{"formula": "CdCoO₂", "sg": "R3̄m", "case": "-3.6% biaxial strain in (112̄0), no Poisson relaxation", "xc": "PBEsol", "density of states within about 0.2 eV of the Fermi level [states/eV per atom]": 0.897, "mean Fermi velocity [10⁵ m/s]": 0.947, "spin polarisation near the Fermi level [%]": -94.66, "largest spin moment on one atom [μB]": 2.440, "mean in-plane stress, positive in tension [GPa]": -16.34}
{"formula": "WMo", "sg": "R-3m", "xc": "TPSS", "density of states within about 0.2 eV of the Fermi level [states/eV per atom]": 0.764}
{"formula": "ordered Hf₀.₅Zr₀.₅N", "sg": "P4/mmm", "case": "uniaxial [100] strain of -2%", "xc": "PBEsol+SOC", "density of states within about 0.2 eV of the Fermi level [states/eV per atom]": 0.304, "mean Fermi velocity [10⁵ m/s]": 10.05}
{"formula": "CuGaSSe", "sg": "P3m1", "case": "+1% (112̄0) biaxial strain", "xc": "PBE+D3", "density of states within about 0.2 eV of the Fermi level [states/eV per atom]": 0.272, "mean Fermi velocity [10⁵ m/s]": 2.369}